formula	symmetry	theory	result	experiment
Ag₂MgSiS₄ (102̄) surface	Pc, No. 7	r2SCAN+rVV10	surface energy 0.6 J/m2	-
La₂ZnO₄	Cmce, No. 64	r2SCAN+rVV10	energy of formation -3.1 eV/atom	-
chalcopyrite cadmium germanium arsenide	I4̄2d, No. 122	HSE06+D3	energy of formation -0.1 eV/atom	formation enthalpy = -64.8 kJ/mol, or -0.168 eV/atom
GdCo₃Si₂	Imma, No. 74	r2SCAN meta-GGA	largest atomic moment 7.06 μB; magnetisation 1.01 T; size of the spin polarisation at Fermi level 22 %; lead of parallel spins over the best other order 7 meV per magnetic atom	-